Calculated properties

SrRu$_3$O$_{12}$(10-11) (R3c), top layer O, then a half-occupied layer of O, O, Ru (out of RuO), O, 2 O, Sr, Ru (out of RuO) and O and, on the other side, top layer O (out of RuO), then Ru, O, O, O, O (out of RuO), a half-occupied layer of O and RuO by r²SCAN -> mean surface energy 0.14 J/m², mean tensile surface stress averaged over directions -0.1 N/m
Sc3ZrCu4 (P4/mmm), (001) surface, ending in Cu over Sc, Cu, Sc, Cu and Zr and, on the other side, ending in Sc over Cu and Zr by r²SCAN -> mean surface energy 1.72 J/m², mean tensile surface stress averaged over directions 0.9 N/m
Y$_5$Rh$_4$Ir(001) (P4/mmm), top layer a half-occupied layer of Rh, then Y, Rh, Y, Rh, Y and Rh and, on the other side, top layer a half-occupied layer of Rh, then Y and Ir by r²SCAN -> mean surface energy 1.64 J/m², mean tensile surface stress averaged over directions -0.7 N/m
ordered Mg$_{0.5}$Cd$_{0.5}$SnP$_2$(101) (I-4), top layer a half-occupied layer of Cd, then P and Sn and, on the other side, top layer a half-occupied layer of Cd, then P and Mg by r2SCAN+rVV10 -> mean surface energy 1.02 J/m², mean tensile surface stress averaged over directions 1.4 N/m
Ti2P (P-62m), (0001) surface, ending in Ti3P2 over Ti3P and, on the other side, ending in Ti3P over Ti3P2 by r²SCAN -> mean surface energy 2.16 J/m², mean tensile surface stress averaged over directions 1.9 N/m
PbIn2S4 (Pnma), (101) surface, ending in S over In and, on the other side, ending in S over InS, S and PbS by r²SCAN -> mean surface energy 0.49 J/m², filled surface states above valence top 0.39 eV, mean tensile surface stress averaged over directions 0.8 N/m
YbAuIn (P-62m), (0001) surface, ending in Yb3Au over Au2In3 and, on the other side, ending in Au2In3 over Yb3Au by r²SCAN -> mean surface energy 1.06 J/m², mean tensile surface stress averaged over directions 0.7 N/m
Ca3Ga5 (Cmcm), (001) surface, ending in Ca over Ga and, on the other side, ending in CaGa over Ca by r²SCAN -> mean surface energy 0.86 J/m², mean tensile surface stress averaged over directions 0.7 N/m
CsCN7 (P212121), (111) surface, ending in N (out of CsN2) over N (out of CN2), N, half a plane of N, N, half a plane of N and N and, on the other side, ending in half a plane of N over half a plane of N, CN (out of CN2), CsN (out of CsN2) and 2 N by r²SCAN -> mean surface energy 0.12 J/m², filled surface states above valence top 0.26 eV, mean tensile surface stress averaged over directions 0.0 N/m
rhodium triphosphide(211) (Im-3), top layer 2 Rh, then P and, on the other side, top layer P, then P, P and P by r²SCAN -> mean surface energy 1.64 J/m², mean tensile surface stress averaged over directions 0.3 N/m
ordered AgInTe$_{1.5}$S$_{0.5}$(20-1) (C2), top layer Ag, then S and, on the other side, top layer Te, then In by r2SCAN+rVV10 -> mean surface energy 0.44 J/m², mean tensile surface stress averaged over directions 0.0 N/m
Ba2LaRuO6 (11-1) (C2/m, No. 12), O-terminated, with 2 Ba beneath and, on the other side, O-terminated, with LaRuO2 beneath by r²SCAN -> mean surface energy 0.92 J/m², filled surface states above valence top 0.26 eV, mean tensile surface stress averaged over directions 1.0 N/m
Ni3PdSi4 (P21/m), (100) surface, ending in Si over Ni2Pd (out of Ni2Pd2) and Si and, on the other side, ending in Pd (out of Ni2Pd2) over Si by r²SCAN -> mean surface energy 2.10 J/m², mean tensile surface stress averaged over directions 2.3 N/m
TbMn$_4$Al$_8$(101) (I4/mmm), top layer Al, then Al and Mn$_2$Al$_2$ and, on the other side, top layer TbMn$_2$Al$_2$, then Al by r²SCAN -> mean surface energy 1.64 J/m², mean tensile surface stress averaged over directions 0.1 N/m
La$_2$Rh$_3$Sn$_5$(110) (Ibam), top layer Sn, then 2 Rh and, on the other side, top layer La, then 2 Sn by r²SCAN -> mean surface energy 1.14 J/m², mean tensile surface stress averaged over directions 0.8 N/m
Y$_2$IrPtIn$_4$(100) (Amm2), top layer a half-occupied layer of In, then In and YIr and, on the other side, top layer a half-occupied layer of In, then YPt by r²SCAN -> mean surface energy 1.31 J/m², mean tensile surface stress averaged over directions 2.1 N/m
Ti$_6$PdSb(111) (Pm-3), top layer Sb, then 3 Ti and, on the other side, top layer 3 Ti, then Pd by r²SCAN -> mean surface energy 1.87 J/m², mean tensile surface stress averaged over directions 1.4 N/m
Sr$_2$YRh$_4$Sn$_3$(101) (P-4m2), top layer a half-occupied layer of Sr, then Sr and RhSn and, on the other side, top layer a half-occupied layer of Sr, then YRh by r²SCAN -> mean surface energy 1.08 J/m², mean tensile surface stress averaged over directions 1.1 N/m
ScGa3N4 (Cm), (001) surface, ending in Ga over N by r²SCAN -> mean surface energy 2.37 J/m², mean tensile surface stress averaged over directions -0.3 N/m
CdSb2 (I4122), (211) surface, ending in Sb over Cd and, on the other side, ending in Cd over Sb by r2SCAN+rVV10 -> mean surface energy 0.51 J/m², mean tensile surface stress averaged over directions 0.5 N/m
Sc3HfCo4 (Pmmm), (010) surface, ending in ScHfCo2 over Sc2Co2 and, on the other side, ending in Sc2Co2 over ScHfCo2 by r²SCAN -> mean surface energy 2.01 J/m², mean tensile surface stress averaged over directions 1.0 N/m
Ta$_3$P(001) (P4$_2$/n), top layer 2 Ta, then TaP and, on the other side, top layer TaP, then 2 Ta by r²SCAN -> mean surface energy 2.69 J/m², mean tensile surface stress averaged over directions 3.4 N/m
ZnS (P3m1), (01-111) surface, ending in ZnS over ZnS by r²SCAN -> mean surface energy 0.65 J/m², mean tensile surface stress averaged over directions 0.2 N/m
tetragonal strontium stannate(001) (I4/mcm), top layer SrO, then SnO$_2$ and, on the other side, top layer SnO$_2$, then SrO by r²SCAN -> mean surface energy 1.30 J/m², filled surface states above valence top 0.16 eV, empty surface states below conduction bottom 0.81 eV, mean tensile surface stress averaged over directions 1.9 N/m